Calculated properties

a collision-limit estimate on ωB97M-V//PBE0-D3(BJ) run on gas-phase reaction AlMe2(iPr) → AlMe2 + iPr (remark: not checked against measurements) finished: common logarithm of an upper bound on the high-pressure-limit rate constant in s⁻¹ at 200 °C = -15.3, common logarithm of an upper bound on the high-pressure-limit rate constant in s⁻¹ at 300 °C = -9.4, common logarithm of an upper bound on the high-pressure-limit rate constant in s⁻¹ at 400 °C = -5.2
a collision-limit estimate on ωB97M(2)//PBE0-D3(BJ) run on gas-phase reaction [CdH2]2 → 2 CdH2 (remark: not checked against measurements; the dimer is a loose pair) finished: common logarithm of an upper bound on the high-pressure-limit rate constant in s⁻¹ at 200 °C = 11.7, common logarithm of an upper bound on the high-pressure-limit rate constant in s⁻¹ at 300 °C = 12.2, common logarithm of an upper bound on the high-pressure-limit rate constant in s⁻¹ at 400 °C = 12.5
a collision-limit estimate on ωB97M-V//PBE0-D3(BJ) run on gas-phase reaction MoHF5 → MoF5 + H (remark: not checked against measurements) finished: common logarithm of an upper bound on the high-pressure-limit rate constant in s⁻¹ at 200 °C = 4.8, common logarithm of an upper bound on the high-pressure-limit rate constant in s⁻¹ at 300 °C = 7.0, common logarithm of an upper bound on the high-pressure-limit rate constant in s⁻¹ at 400 °C = 8.5
a collision-limit estimate on ωB97M(2)//PBE0-D3(BJ) run on gas-phase reaction Hf(NH2)3(NMe2) → Hf(NH2)2(NMe2) + NH2 (remark: not checked against measurements; a structure keeps a stray imaginary mode) finished: common logarithm of an upper bound on the high-pressure-limit rate constant in s⁻¹ at 200 °C = -30.7, common logarithm of an upper bound on the high-pressure-limit rate constant in s⁻¹ at 300 °C = -22.2, common logarithm of an upper bound on the high-pressure-limit rate constant in s⁻¹ at 400 °C = -16.3
a collision-limit estimate on ωB97M-V//PBE0-D3(BJ) run on gas-phase reaction PHMe2 → PMe2 + H (remark: not checked against measurements) finished: common logarithm of an upper bound on the high-pressure-limit rate constant in s⁻¹ at 200 °C = -20.4, common logarithm of an upper bound on the high-pressure-limit rate constant in s⁻¹ at 300 °C = -14.0, common logarithm of an upper bound on the high-pressure-limit rate constant in s⁻¹ at 400 °C = -9.4
a collision-limit estimate on PBE0-D3(BJ) run on the gas-phase reaction B(CF3)3 → B(CF3)2 + CF3 (remark: not checked against measurements) finished: common logarithm of an upper bound on the high-pressure-limit rate constant in s⁻¹ at 200 °C = -23.9, common logarithm of an upper bound on the high-pressure-limit rate constant in s⁻¹ at 300 °C = -16.3, common logarithm of an upper bound on the high-pressure-limit rate constant in s⁻¹ at 400 °C = -10.9
a collision-limit estimate on PBE0-D3(BJ) run on the gas-phase reaction PH2(NHMe) → PH2 + NHMe (remark: not checked against measurements) finished: common logarithm of an upper bound on the high-pressure-limit rate constant in s⁻¹ at 200 °C = -13.6, common logarithm of an upper bound on the high-pressure-limit rate constant in s⁻¹ at 300 °C = -8.0, common logarithm of an upper bound on the high-pressure-limit rate constant in s⁻¹ at 400 °C = -4.1
a collision-limit estimate on PBE0-D3(BJ) run on gas-phase reaction AlMe2(SiH3) → AlMe(SiH3) + Me (remark: not checked against measurements) finished: common logarithm of an upper bound on the high-pressure-limit rate constant in s⁻¹ at 200 °C = -17.8, common logarithm of an upper bound on the high-pressure-limit rate constant in s⁻¹ at 300 °C = -11.6, common logarithm of an upper bound on the high-pressure-limit rate constant in s⁻¹ at 400 °C = -7.2
a collision-limit estimate on r²SCAN-D4//PBE0-D3(BJ) run on gas-phase reaction AlMeCl2(thf) → AlMeCl2 + THF, thf: tetrahydrofuran (remark: not checked against measurements) finished: common logarithm of an upper bound on the high-pressure-limit rate constant in s⁻¹ at 200 °C = 4.3, common logarithm of an upper bound on the high-pressure-limit rate constant in s⁻¹ at 300 °C = 6.8, common logarithm of an upper bound on the high-pressure-limit rate constant in s⁻¹ at 400 °C = 8.5
a collision-limit estimate on ωB97M-V//PBE0-D3(BJ) run on gas-phase reaction Ni(CO)3 → Ni(CO)2 + CO (remark: not checked against measurements) finished: common logarithm of an upper bound on the high-pressure-limit rate constant in s⁻¹ at 200 °C = 4.1, common logarithm of an upper bound on the high-pressure-limit rate constant in s⁻¹ at 300 °C = 6.5, common logarithm of an upper bound on the high-pressure-limit rate constant in s⁻¹ at 400 °C = 8.2
a collision-limit estimate on r²SCAN-D4//PBE0-D3(BJ) run on gas-phase reaction CrCp(CO)2(NO) → CrCp(CO)(NO) + CO (remark: not checked against measurements; a ground state's spin is unsure) finished: common logarithm of an upper bound on the high-pressure-limit rate constant in s⁻¹ at 200 °C = -3.3, common logarithm of an upper bound on the high-pressure-limit rate constant in s⁻¹ at 300 °C = 0.6, common logarithm of an upper bound on the high-pressure-limit rate constant in s⁻¹ at 400 °C = 3.3
a collision-limit estimate on PBE0-D3(BJ) run on gas-phase reaction Hf(SiH3)4 → Hf(SiH3)3 + SiH3 (remark: not checked against measurements) finished: common logarithm of an upper bound on the high-pressure-limit rate constant in s⁻¹ at 200 °C = -9.0, common logarithm of an upper bound on the high-pressure-limit rate constant in s⁻¹ at 300 °C = -4.2, common logarithm of an upper bound on the high-pressure-limit rate constant in s⁻¹ at 400 °C = -0.9
a collision-limit estimate on PBE0-D3(BJ) run on gas-phase reaction ScCp2(SiH3) → ScCp2 + SiH3 (remark: not checked against measurements) finished: common logarithm of an upper bound on the high-pressure-limit rate constant in s⁻¹ at 200 °C = -8.3, common logarithm of an upper bound on the high-pressure-limit rate constant in s⁻¹ at 300 °C = -3.7, common logarithm of an upper bound on the high-pressure-limit rate constant in s⁻¹ at 400 °C = -0.6
a collision-limit estimate on ωB97M(2)//PBE0-D3(BJ) run on gas-phase reaction InH2(SiH3) → InH(SiH3) + H (remark: not checked against measurements) finished: common logarithm of an upper bound on the high-pressure-limit rate constant in s⁻¹ at 200 °C = -16.7, common logarithm of an upper bound on the high-pressure-limit rate constant in s⁻¹ at 300 °C = -11.0, common logarithm of an upper bound on the high-pressure-limit rate constant in s⁻¹ at 400 °C = -7.0
a collision-limit estimate on PBE0-D3(BJ) run on gas-phase reaction GaEt3(PH3) → GaEt3 + PH3 (remark: not checked against measurements) finished: common logarithm of an upper bound on the high-pressure-limit rate constant in s⁻¹ at 200 °C = 12.8
a collision-limit estimate on PBE0-D3(BJ) run on gas-phase reaction Ti(iBu)4 → Ti(iBu)3 + iBu (remark: not checked against measurements) finished: common logarithm of an upper bound on the high-pressure-limit rate constant in s⁻¹ at 200 °C = -5.9, common logarithm of an upper bound on the high-pressure-limit rate constant in s⁻¹ at 300 °C = -1.2, common logarithm of an upper bound on the high-pressure-limit rate constant in s⁻¹ at 400 °C = 2.1